When Sn$_{4}$Au$_{3}$PtCa$_{2}$ (P$\bar{4}$m2) is calculated with r2SCAN, the interband ε2 (3 eV) is 12 and the interband ε2 (5 eV) is 6.2.

We ran r2SCAN on CuMnYGe$_{2}$ (I$\bar{4}$m2) and found that its interband ε2 (3 eV) is 13 and its interband ε2 (5 eV) is 9.6.

When Ta$_{2}$Ge (Pnma) is calculated with r2SCAN, the interband ε2 (3 eV) is 16 and the interband ε2 (5 eV) is 13.

When Nb$_{2}$TiSb (Ama2) is calculated with r2SCAN, the interband ε2 (3 eV) is 18 and the interband ε2 (5 eV) is 9.0.

When LaSc2O2N (P-3m1) is calculated with r2SCAN, the interband ε2 (0.5 eV) is 30, the interband ε2 (0.75 eV) is 40, the interband ε2 (1 eV) is 37, the interband ε2 (1.25 eV) is 24, the interband ε2 (1.5 eV) is 11 and the interband ε2 (2 eV) is 3.9.

When In$_{3}$Pt (Pnma) is calculated with r2SCAN, the interband ε2 (3 eV) is 13 and the interband ε2 (5 eV) is 6.2.

When Sc5PtCu4 (P4/mmm) is calculated with r2SCAN, the interband ε2 (0.5 eV) is 65, the interband ε2 (0.75 eV) is 26, the interband ε2 (1 eV) is 15, the interband ε2 (1.25 eV) is 8.6, the interband ε2 (1.5 eV) is 6.9 and the interband ε2 (2 eV) is 6.5.

When SnRu$_{3}$Sc$_{2}$ (P$\bar{3}$m1) is calculated with r2SCAN, the interband ε2 (3 eV) is 13 and the interband ε2 (5 eV) is 13.

When Zn2In2Bi (P4/mbm) is calculated with r2SCAN, the interband ε2 (0.5 eV) is 186, the interband ε2 (0.75 eV) is 122, the interband ε2 (1 eV) is 88, the interband ε2 (1.25 eV) is 58, the interband ε2 (1.5 eV) is 43 and the interband ε2 (2 eV) is 23.

When Cu$_{3}$Ni$_{2}$Mg (P6/mmm) is calculated with r2SCAN, the interband ε2 (0.5 eV) is 90, the interband ε2 (0.75 eV) is 41, the interband ε2 (1 eV) is 31, the interband ε2 (1.25 eV) is 23, the interband ε2 (1.5 eV) is 16 and the interband ε2 (2 eV) is 13.

We ran r2SCAN on CuAs (P6$_{3}$/mmc) and found that its interband ε2 (3 eV) is 5.3 and its interband ε2 (5 eV) is 8.3.

When ZrSnSe2 (R-3m) is calculated with r2SCAN+rVV10, the interband ε2 (3 eV) is 5.2 and the interband ε2 (5 eV) is 9.8.

We ran r2SCAN+rVV10 on BiAg$_{2}$Te$_{3}$ (Cmcm) and found that its interband ε2 (3 eV) is 12 and its interband ε2 (5 eV) is 5.0.

When RhCa$_{3}$ (Cmcm) is calculated with r2SCAN+rVV10, the interband ε2 (3 eV) is 6.5 and the interband ε2 (5 eV) is 2.6.

We ran r2SCAN on Al$_{6}$GaAg$_{5}$ (C2/m) and found that its interband ε2 (0.5 eV) is 150, its interband ε2 (0.75 eV) is 85, its interband ε2 (1 eV) is 51, its interband ε2 (1.25 eV) is 37, its interband ε2 (1.5 eV) is 29 and its interband ε2 (2 eV) is 19.

When Ta5Al3 (C2/m) is calculated with r2SCAN, the interband ε2 (3 eV) is 19 and the interband ε2 (5 eV) is 8.8.